Simulation summary

compound  system  method  remark  result
I-substituted SnO$_2$ (P42/mnm, O-site dopant fraction x = 3.12%, N_I = 1.7×10²¹ cm⁻³)  periodic array of neutral dopants, undoped r2SCAN lattice, site symmetry m, no SOC  HSE06 on r²SCAN geometries  not checked against measurements; the host is distorted throughout the cell; another form is close in energy, and other methods may prefer it  valence-band shift ΔE$_v$ relative to the undoped crystal, aligned at the host cores -0.201 eV; valence-band-edge spectral weight after doping 72 %; I-projected weight of the valence-band edge 2.8 %; conduction-band shift ΔE$_c$ relative to the undoped crystal, aligned at the host cores -0.112 eV; spectral weight retained by the conduction band edge 93 %; projection of the CBM state onto I 3.1 %
substitutionally I-doped w-CdS (P6₃mc), I_S at 1.39% site fraction of the S sublattice, 2.8×10²⁰ cm⁻³  periodic dopant array, charge state q = 0, cell fixed to the undoped r2SCAN+rVV10 lattice, no SOC  r2SCAN  not checked against measurements  valence-band shift ΔE$_v$ relative to the undoped crystal, aligned at the host cores -0.013 eV; valence-band-edge spectral weight after doping 98 %; I-projected weight of the valence-band edge 0.3 %; conduction-band shift ΔE$_c$ relative to the undoped crystal, aligned at the host cores -0.013 eV; spectral weight retained by the conduction band edge 99 %; projection of the CBM state onto I 0.4 %
Zn$_2$SnO$_4$ (P$_{4122}$) with 12.5% Ge substitution for Zn (3.1×10²¹ cm⁻³)  periodic supercell, dopant charge state q = 0, site next to 4 O, undoped r2SCAN cell parameters, site point group 2, SOC not included  TASK on r²SCAN geometries  not checked against measurements; another form is close in energy, and other methods may prefer it  valence-band shift ΔE$_v$ relative to the undoped crystal, aligned at the host cores -0.022 eV; valence-band-edge spectral weight after doping 92 %; Ge-projected weight of the valence-band edge 0.2 %